Simulation summary

Q: What does LDA give for Co substituting for Cr in CrSi$_4$W (C2/m) (1/6 substitution) (remark: doubtful: it includes the strain energy of another functional's geometry)?
A: The substitution energy E$_{sub}$ is 0.96 eV.

Task: estimate the r²SCAN result for In substituting for Sn in half-Heusler hafnium nickel stannide (F$\bar{4}$3m) (1/8 substitution).
Answer: substitution energy E$_{sub}$ 1.11 eV

Q: What does PET-OMat-S (machine-learned potential) give for In substituting for Sn in Sb$_2$Se$_2$SnTe$_2$ (R3m) (1/4 substitution) (remark: doubtful: it includes the strain energy of another functional's geometry)?
A: The substitution energy E$_{sub}$ is 0.04 eV.

Task: estimate the r2SCAN+rVV10 result for Cl substituting for Se in HfSSe (P$\bar{6}$m2) (1/8 substitution) (remark: doubtful: it includes the strain energy of another functional's geometry).
Answer: substitution energy E$_{sub}$ -0.96 eV

Task: estimate the PET-OMat-S (machine-learned potential) result for P substituting for C (next to 6 W) in W2MoC3 (P-6m2) (1 in 12).
Answer: substitution energy E$_{sub}$ 1.40 eV

Q: What does PBE give for S substituting for P in zinc-blende AlP (F-43m) (1 in 16)?
A: The substitution energy E$_{sub}$ is 0.38 eV.

Q: What does MACE-MPA-0 (machine-learned potential) give for Mo substituting for W in TiWAl6 (P4/mmm) (1 in 4)?
A: The substitution energy E$_{sub}$ is -0.55 eV.

Q: What does rev-vdW-DF2 give for S substituting for Br (site 2 of 2) in CsBrF4 (C2/m) (1 in 4) (remark: doubtful: it includes the strain energy of another functional's geometry)?
A: The substitution energy E$_{sub}$ is -0.70 eV.

Q: What does PBE give for Ag substituting for Na in ordered Na$_{0.25}$Li$_{1.75}$O (P$\bar{4}$3m) (1/4 substitution)?
A: The substitution energy E$_{sub}$ is 2.25 eV.

Q: What does PBEsol give for Pt at a substitutional site in gold (Au) (1/27 substitution) (remark: doubtful)?
A: The substitution energy E$_{sub}$ is -0.09 eV.

Task: estimate the PBE result for In substituting for Ga in wurtzite GaN (P63mc) (1 in 18).
Answer: substitution energy E$_{sub}$ 1.49 eV

Q: What does PBEsol give for Zn substituting for Sc in a sheet of SbScTe$_3$ (1/4 substitution)?
A: The substitution energy E$_{sub}$ is 2.91 eV.

Task: estimate the PBE result for B substituting for C in Hf2CN (P-1) (1 in 8).
Answer: substitution energy E$_{sub}$ 0.84 eV

Q: What does r2SCAN+rVV10 give for Sb substituting for vanadium in S$_3$SeVW (P3m1) (1/4 substitution) (remark: doubtful: it includes the strain energy of another functional's geometry)?
A: The substitution energy E$_{sub}$ is 5.03 eV.

Task: estimate the MACE-MPA-0 (machine-learned potential) result for Zn substituting for Ga (site 2 of 4) in B$_2$Ga$_4$P$_5$Sb (P3m1) (1/16 substitution).
Answer: substitution energy E$_{sub}$ 0.39 eV

Q: What does PBEsol+D3(BJ) give for Mg substituting for Al in Ga2AlP2As (P3m1) (1 in 4)?
A: The substitution energy E$_{sub}$ is 0.95 eV.

Q: What does PET-OMat-S (machine-learned potential) give for In substituting for Ge in ordered Ge$_{0.25}$Si$_{0.75}$ (Pmc2$_1$) (1/8 substitution)?
A: The substitution energy E$_{sub}$ is 1.05 eV.

Q: What does PET-OMAD-S (machine-learned potential) give for Hf substituting for Nb in K$_2$NbO$_6$Sb (Fm$\bar{3}$m) (1/4 substitution)?
A: The substitution energy E$_{sub}$ is -1.00 eV.

Task: estimate the PBEsol result for Na substituting for Li in Li2O (Fm-3m) (1 in 16).
Answer: substitution energy E$_{sub}$ 1.80 eV

Q: What does PBE give for Ge substituting for Si (site 1 of 2) in Ni$_{16}$Si$_7$Ta$_6$ (Fm$\bar{3}$m) (1/7 substitution) (remark: doubtful: it includes the strain energy of another functional's geometry)?
A: The substitution energy E$_{sub}$ is 1.28 eV.

Task: estimate the PBEsol result for In substituting for Sc in scandium orthoaluminate (ScAlO$_3$) (R32) (1/8 substitution).
Answer: substitution energy E$_{sub}$ 5.01 eV

Task: estimate the PET-MAD-S 1.6 (machine-learned potential) result for Cd substituting for Ca in C15 CaNi$_2$ (1/8 substitution).
Answer: substitution energy E$_{sub}$ 0.01 eV

Q: What does vdW-DF2 give for Hg substituting for Na in rock-salt sodium fluoride (Fm$\bar{3}$m) (1/16 substitution) (remark: doubtful: it includes the strain energy of another functional's geometry)?
A: The substitution energy E$_{sub}$ is 4.86 eV.

Q: What does r²SCAN give for W substituting for Nb (next to 6 N) in CN$_2$Nb$_2$Ta (P3m1) (1/8 substitution)?
A: The substitution energy E$_{sub}$ is 1.20 eV.

Q: What does SevenNet-l3i5 (machine-learned potential) give for Se substituting for O in CIn$_2$La$_6$O (P4/mmm) (1/4 substitution)?
A: The substitution energy E$_{sub}$ is 2.95 eV.

Q: What does rev-vdW-DF2 give for Be substituting for B (site 1 of 2) in boron nitride (BN) (P$\bar{6}$m2) (1/18 substitution)?
A: The substitution energy E$_{sub}$ is 3.18 eV.

Q: What does PBEsol give for Ta substituting for Ti in AuCuSi$_4$Ti$_2$ (P$\bar{4}$m2) (1/8 substitution)?
A: The substitution energy E$_{sub}$ is 0.33 eV.

Q: What does PBEsol give for Ag substituting for Ru in RuAl2 (I4/mmm) (under -0.5% of biaxial strain in the (001) plane, 1 in 9)?
A: The substitution energy E$_{sub}$ is 2.40 eV.

Q: What does LDA give for Fe substituting for Co (site 2 of 2) in Co$_3$Ni$_2$Si$_{10}$ (C2/m) (1/6 substitution) (remark: doubtful: it includes the strain energy of another functional's geometry)?
A: The substitution energy E$_{sub}$ is 0.50 eV.

Q: What does PET-OMat-S (machine-learned potential) give for Ti substituting for Al (6-fold site) in Al$_3$N$_4$Y (C2/m) (1/12 substitution)?
A: The substitution energy E$_{sub}$ is -0.76 eV.

Task: estimate the PBEsol result for As substituting for Ge in SrPd2Ge2 (I4/mmm) (1 in 10).
Answer: substitution energy E$_{sub}$ -0.18 eV

Q: What does PBEsol give for Ga substituting for Mn in Al$_2$MnTe$_4$ (Fmm2) (1/4 substitution)?
A: The substitution energy E$_{sub}$ is -0.13 eV.